Computed values

crystal	case	method	remark	harmonic vibrational frequency of the band's lowest mode [cm-1]	ω$_{harm}$ (highest mode of the band) [cm-1]
α-cristobalite SiO2(101) with 4.9 single silanols per nm²	band of the symmetric N-C stretch of CH3 bonded to N (2 modes per cell) at the reacting site after the step O-SiMe3* + ZrCp(NMe2)3 → O-Zr(C5H5)(NMe2)2* + SiMe3(NMe2) (earlier: SiMe3(NMe2) binds at O-H and loses NMe2 as HNMe2), 1.6 nm² cell	r2SCAN+rVV10	such values missed their lab check in r2SCAN+rVV10; the product may have lower forms	935	952